In4P2AsSb in P3m1, biaxially strained by -1% in the (0001) plane by HSE06 hybrid DFT => calculated band gap 0.00 eV
ZrBi2MgO6 in R-3 by MACE-MPA-0 (machine-learned potential) (remark: without LO-TO splitting) => highest zone-center phonon frequency 643 cm⁻¹
ZrMn2O6 in P-31m, at 2.5 GPa by r²SCAN+rVV10 (remark: not the ground state) => volume 10.2 Å³ per atom
BaGeP in P-6m2 by PBEsol+D3(BJ) => density of states within about 0.2 eV of the Fermi level 0.500 states/eV per atom, mean Fermi velocity 6.223 10⁵ m/s